Computed values

* H-terminated Si(110), one H per uppermost Si atom, vs. non-crystalline SiO<sub>2</sub> with 4.1 OH per nm², initial uptake of tetrakis(ethylmethylamido)hafnium with no inhibitor, precursor pressure at the surface 10 Pa: transition-state theory on r2SCAN+rVV10 (no better than guessing on published processes) (remark: this method missed its lab check on sticking probabilities; first steps on ideal surfaces, not a film's selectivity; one patch of a glass that a learned potential made; the slab has a lower form; this approach missed its lab check on selectivity; uptake on H-terminated Si(110) may be too high; uptake on SiO2 may be too high) uptake-rate ratio, H-terminated Si(110) over SiO<sub>2</sub>, as log10, at 150 °C -7.8, uptake-rate ratio, H-terminated Si(110) over SiO<sub>2</sub>, as log10, at 250 °C -7.6, uptake-rate ratio, H-terminated Si(110) over SiO<sub>2</sub>, as log10, at 350 °C -7.4